Calculated properties

rev-vdW-DF2//r²SCAN+rVV10 predicts that the etch step HBr(g) → Br (on 3 Ta) + H (on 3 Ta) (HBr breaking its H-Br bond) on bare θ-TaN(0001), ending in Ta (0.89 nm² cell) (remark: not checked against measurements; its electronic state is in doubt; the surface is metastable, as it has a lower form) has a reaction energy referenced to the separated reactants of -3.90 eV. r²SCAN-D4//ωB97X-D3(BJ) gives the gas-phase protolysis WCl5 + (CH3)2NNH2 → W(CH3N(CH3)NH)Cl4 + HCl (remark: the same calculation in ωB97M-V missed its lab check on transition metals' reaction enthalpies; strong spin-orbit coupling is left out) an enthalpy of reaction at 298 K of -49.0 kJ mol⁻¹. rev-vdW-DF2 predicts that Mo(110) with adsorbed cyclo-C(CCH)CCHCHCHCH (remark: this method missed its lab check) has a ΔE_form (ref. CH4(g) and H2(g)) of 6.23 eV. r²SCAN+rVV10//rev-vdW-DF2 gives the reaction Rh(hfac)* + O* → Rh* + CF3C(O)2CHC(CF3)O* on Rh(211) (hfac: hexafluoroacetylacetonate) (remark: this method puts whole depositions too far uphill; the slab's lower magnetic state isn't used) a ΔEr (each adsorbed species calculated separately) of 0.63 eV.